Formula, Space group, Case, Theory, Remark, Result
beta-NaFeO2-type MgSiN2, -, "point defect Mg_Si, at the defect's most favorable μ limit", r2SCAN with HSE06 band edges, -, energy of formation for net charge -1 with the electron chemical potential at the VBM 5.34 eV; energy of formation for net charge -2 with the electron chemical potential at the VBM 7.45 eV
Si-I, -, nearest-neighbor C_Si–Te_Si pair, HSE06, -, binding energy E_b (energy cost of separating the pair) for Fermi energy at the valence band edge -0.22 eV; binding energy E_b (energy cost of separating the pair) for Fermi energy at mid-gap 0.40 eV; binding energy E_b (energy cost of separating the pair) for Fermi energy at the conduction band edge 1.01 eV; binding energy E_b (energy cost of separating the pair) for neutral defects 1.01 eV
Ge(TeO3)2, "P21/c, no. 14", "point defect N_O, crystallographic site 4e, x/a = 0.29, y/b = 0.15, z/c = 0.99", HSE06, -, (3+/2+) level relative to the valence band maximum 1.31 eV; (3+/2+) level's depth below the conduction band minimum 4.07 eV; (0/-) level relative to the valence band maximum 2.07 eV; (0/-) level's depth below the conduction band minimum 3.30 eV
gamma-LiIO3, -, "(010) surface, terminated by O over O", r2SCAN, -, γ_surf 0.38 J m-2
ScWO4, Cmmm, "(010) surface, ending in O over ScWO2", r2SCAN+U, -, μ_loc (topmost W atoms) 0.46 Bohr magnetons
NaGaO2, Pna21, "O vacancy, site 4a at 0.04 0.59 0.36", DD-RSH-CAM, further charges may be stable, (2+/0) level relative to the valence band maximum 3.93 eV; (2+/0) level's depth below the conduction band minimum 3.02 eV
Ag2ZnSiTe4, "I-4, no. 82", "point defect Vac_Ag, Wyckoff 2a (0, 0, 0), at the chemical potential limit that most favors the defect", r2SCAN+rVV10 with HSE06 band edges, -, energy of formation for net charge 0 with the electron chemical potential at the VBM 0.52 eV; energy of formation for net charge -1 with the electron chemical potential at the VBM 0.57 eV
2H-AlN, -, nearest-neighbor Li_Al–Si_Al pair, HSE06, -, (+/0) level relative to the valence band maximum 0.66 eV; (+/0) level's depth below the conduction band minimum 4.94 eV; (0/-) level relative to the valence band maximum 1.35 eV; (0/-) level's depth below the conduction band minimum 4.25 eV
Co4Ga3Al, "P4/mmm, no. 123", "(001) surface, terminated by a half-occupied layer of Ga over Co, Ga, Co and Al", r2SCAN, -, γ_surf 2.27 J m-2
TlFe2Se2, Cmcm, "(010) surface, ending in Tl over Se, from the bulk band edges", r2SCAN, -, conduction band minimum below the vacuum level 2.64 eV
Cs3IO5, "Cmcm, no. 63", "point defect Vac_O, on the 8g position, fractional coordinates 0.19, 0.75, 0.25", r2SCAN with HSE06 band edges, further charges may be stable, (2+/+) level relative to the valence band maximum 0.45 eV; (2+/+) level's depth below the conduction band minimum 3.52 eV; (+/0) level relative to the valence band maximum 1.54 eV; (+/0) level's depth below the conduction band minimum 2.44 eV
NaH2Cl, "Cmcm, no. 63", -, r2SCAN+rVV10, -, formation energy from the elements -1.00 eV/atom